Computed values

alpha-samarium metal; rev-vdW-DF2 (remark: 4f moments left out); magnetic moment: 0.00 μB/atom
C15 Co2Nb; BLYP; magnetic moment: 0.12 μB/atom
huebnerite manganese tungsten oxide; PBE+U (remark: in its own antiferromagnetic order); magnetic moment: 0.00 μB/atom
B2 RhHo; PBE+D3 (remark: 4f moments left out); magnetic moment: 0.00 μB/atom
Gd2Ba3P4S16 in Pbcn; r2SCAN meta-GGA (remark: in its own antiferromagnetic order); magnetic moment: 0.00 μB/atom
perovskite gadolinium manganite; optB88-vdW; magnetic moment: 0.60 μB/atom
marokite (Mn2CaO4); DFT (PBEsol) (remark: in its own antiferromagnetic order); magnetic moment: 0.00 μB/atom
manganese tetraboride in P21/c; BLYP; magnetic moment: 0.00 μB/atom
iron thiophosphate in C2/m; LAK (remark: in its own antiferromagnetic order); magnetic moment: 0.00 μB/atom
cubanite (Fe2CuS3) in Pnma; vdW-DF2 (remark: in its own antiferromagnetic order); magnetic moment: 0.00 μB/atom
cubic cobalt diselenide in Pa-3; HSE06 hybrid DFT; magnetic moment: 0.33 μB/atom
titanium(III) oxybromide in Pmmn; r²SCAN+U+rVV10 (remark: in its own antiferromagnetic order); magnetic moment: 0.00 μB/atom
hexagonal chromium(I) hydride; PBE+D3; magnetic moment: 0.00 μB/atom
EuIG in Ia-3d; DFT-LDA; magnetic moment: 0.65 μB/atom; vs experimental value: saturation moment per atom 0.139 μB (garnet)
L12 AlZr3; DFT-LDA; magnetic moment: 0.00 μB/atom
rock-salt CoO in Fm-3m; HSE06 hybrid DFT (remark: in its own antiferromagnetic order); magnetic moment: 0.00 μB/atom